{"compound": "Ba2CaPd3O6", "space_group": "Fmmm", "method": "r2SCAN meta-GGA", "strongest IR peak position [cm⁻¹]": 512, "maximum IR mode intensity [km/mol]": 1351, "combined IR intensity of all vibrational modes [km/mol]": 5706, "highest LO frequency of the IR-active modes [cm⁻¹]": 591}
{"compound": "YAsS3", "space_group": "Ama2", "method": "r2SCAN+rVV10 and r2SCAN", "strongest IR peak position [cm⁻¹]": 285, "maximum IR mode intensity [km/mol]": 548, "combined IR intensity of all vibrational modes [km/mol]": 2020, "highest LO frequency of the IR-active modes [cm⁻¹]": 374}
{"compound": "SnSbO4", "space_group": "Cmmm", "method": "r2SCAN meta-GGA", "strongest IR peak position [cm⁻¹]": 246, "maximum IR mode intensity [km/mol]": 913, "combined IR intensity of all vibrational modes [km/mol]": 6039, "highest LO frequency of the IR-active modes [cm⁻¹]": 710}
{"compound": "Ba2LaCu5S6", "space_group": "C2/m", "method": "r2SCAN meta-GGA", "strongest IR peak position [cm⁻¹]": 177, "maximum IR mode intensity [km/mol]": 938, "combined IR intensity of all vibrational modes [km/mol]": 3706, "highest LO frequency of the IR-active modes [cm⁻¹]": 380}
{"compound": "Li2AlO4B", "space_group": "P21/c", "method": "r2SCAN meta-GGA", "strongest IR peak position [cm⁻¹]": 1375, "maximum IR mode intensity [km/mol]": 932, "combined IR intensity of all vibrational modes [km/mol]": 5046, "highest LO frequency of the IR-active modes [cm⁻¹]": 1473}
{"compound": "CoC6O2N6H8", "space_group": "C2/m", "method": "r2SCAN+rVV10 and HSE06", "strongest IR peak position [cm⁻¹]": 3308, "maximum IR mode intensity [km/mol]": 4407, "combined IR intensity of all vibrational modes [km/mol]": 11709, "highest LO frequency of the IR-active modes [cm⁻¹]": 3367}
{"compound": "alpha-Ga4GeO8", "space_group": "C2/m", "method": "r2SCAN meta-GGA", "strongest IR peak position [cm⁻¹]": 392, "maximum IR mode intensity [km/mol]": 1872, "combined IR intensity of all vibrational modes [km/mol]": 8720, "highest LO frequency of the IR-active modes [cm⁻¹]": 812}
{"compound": "SrLaAuSeS2", "space_group": "Cmcm", "method": "r2SCAN+rVV10 and r2SCAN", "strongest IR peak position [cm⁻¹]": 174, "maximum IR mode intensity [km/mol]": 501, "combined IR intensity of all vibrational modes [km/mol]": 1881, "highest LO frequency of the IR-active modes [cm⁻¹]": 272}
{"compound": "Cr2ScAgO8", "space_group": "I-4m2", "method": "r2SCAN meta-GGA", "strongest IR peak position [cm⁻¹]": 848, "maximum IR mode intensity [km/mol]": 4677, "combined IR intensity of all vibrational modes [km/mol]": 10297, "highest LO frequency of the IR-active modes [cm⁻¹]": 967}
{"compound": "CdMgTe2", "space_group": "Pm", "method": "r2SCAN+rVV10 and r2SCAN", "strongest IR peak position [cm⁻¹]": 237, "maximum IR mode intensity [km/mol]": 182, "combined IR intensity of all vibrational modes [km/mol]": 615, "highest LO frequency of the IR-active modes [cm⁻¹]": 283}
{"compound": "RhMgF5", "space_group": "C2/c", "method": "r2SCAN meta-GGA", "strongest IR peak position [cm⁻¹]": 546, "maximum IR mode intensity [km/mol]": 541, "combined IR intensity of all vibrational modes [km/mol]": 1751, "highest LO frequency of the IR-active modes [cm⁻¹]": 660}
{"compound": "Ru2Si3", "space_group": "Pbcn", "method": "r2SCAN meta-GGA", "strongest IR peak position [cm⁻¹]": 433, "maximum IR mode intensity [km/mol]": 1693, "combined IR intensity of all vibrational modes [km/mol]": 7429, "highest LO frequency of the IR-active modes [cm⁻¹]": 515}
{"compound": "RuFeMg2O6", "space_group": "R3", "method": "r2SCAN+U and HSE06", "strongest IR peak position [cm⁻¹]": 480, "maximum IR mode intensity [km/mol]": 2380, "combined IR intensity of all vibrational modes [km/mol]": 11913, "highest LO frequency of the IR-active modes [cm⁻¹]": 755}
{"compound": "Ge7Si9", "space_group": "Pm", "method": "r2SCAN meta-GGA", "strongest IR peak position [cm⁻¹]": 150, "maximum IR mode intensity [km/mol]": 1.22, "combined IR intensity of all vibrational modes [km/mol]": 12.1, "highest LO frequency of the IR-active modes [cm⁻¹]": 492}
{"compound": "MnIn2HfO6", "space_group": "R3", "method": "r2SCAN+U and HSE06", "strongest IR peak position [cm⁻¹]": 412, "maximum IR mode intensity [km/mol]": 1923, "combined IR intensity of all vibrational modes [km/mol]": 7931, "highest LO frequency of the IR-active modes [cm⁻¹]": 672}
{"compound": "MoMgTeO6", "space_group": "P21212", "method": "r2SCAN+rVV10 and r2SCAN", "strongest IR peak position [cm⁻¹]": 682, "maximum IR mode intensity [km/mol]": 1280, "combined IR intensity of all vibrational modes [km/mol]": 8414, "highest LO frequency of the IR-active modes [cm⁻¹]": 986}
{"compound": "Ga5PtLa3O14", "space_group": "P321", "method": "r2SCAN meta-GGA", "strongest IR peak position [cm⁻¹]": 655, "maximum IR mode intensity [km/mol]": 1864, "combined IR intensity of all vibrational modes [km/mol]": 15237, "highest LO frequency of the IR-active modes [cm⁻¹]": 759}
{"compound": "Ca4Bi2Te", "space_group": "I-42d", "method": "r2SCAN+rVV10 and r2SCAN", "strongest IR peak position [cm⁻¹]": 142, "maximum IR mode intensity [km/mol]": 877, "combined IR intensity of all vibrational modes [km/mol]": 1977, "highest LO frequency of the IR-active modes [cm⁻¹]": 200}
{"compound": "W2Na2O7", "space_group": "Cmc21", "method": "r2SCAN meta-GGA", "strongest IR peak position [cm⁻¹]": 75, "maximum IR mode intensity [km/mol]": 3011, "combined IR intensity of all vibrational modes [km/mol]": 15465, "highest LO frequency of the IR-active modes [cm⁻¹]": 973}
{"compound": "TiHfF6", "space_group": "R-3m", "method": "r2SCAN+U and HSE06", "strongest IR peak position [cm⁻¹]": 503, "maximum IR mode intensity [km/mol]": 1450, "combined IR intensity of all vibrational modes [km/mol]": 2612, "highest LO frequency of the IR-active modes [cm⁻¹]": 621}
{"compound": "fibrous red phosphorus (P)", "method": "r2SCAN+rVV10 and r2SCAN", "strongest IR peak position [cm⁻¹]": 200, "maximum IR mode intensity [km/mol]": 1.34, "combined IR intensity of all vibrational modes [km/mol]": 9.59, "highest LO frequency of the IR-active modes [cm⁻¹]": 476}
{"compound": "InAg3F8", "space_group": "P1", "method": "PBEsol+U", "strongest IR peak position [cm⁻¹]": 387, "maximum IR mode intensity [km/mol]": 307, "combined IR intensity of all vibrational modes [km/mol]": 2235, "highest LO frequency of the IR-active modes [cm⁻¹]": 495}
{"compound": "FeO", "space_group": "C2/m", "method": "PBEsol+U", "strongest IR peak position [cm⁻¹]": 390, "maximum IR mode intensity [km/mol]": 563, "combined IR intensity of all vibrational modes [km/mol]": 1329, "highest LO frequency of the IR-active modes [cm⁻¹]": 621, "measured": "FeO (rock salt, Fm-3m): zone-centre LO phonon 526.6 cm⁻¹ (298 K, nonstoichiometric Fe(1-x)O, phonon dispersion spectrum)"}
{"compound": "TaIr3Ba4O12", "space_group": "R-3m", "method": "r2SCAN meta-GGA", "strongest IR peak position [cm⁻¹]": 558, "maximum IR mode intensity [km/mol]": 6223, "combined IR intensity of all vibrational modes [km/mol]": 23028, "highest LO frequency of the IR-active modes [cm⁻¹]": 735}